DFT results

Within r²SCAN, interstitial He in CaRuO3 in Pnma is found to have a Δμ$_{tot}$ of the cell upon incorporation of a single He atom of 0.00 μB. Interstitial He in V5C2 in C2/c was studied in r²SCAN, where its Δμ$_{tot}$ of the cell upon incorporation of a single He atom equals 0.00 μB.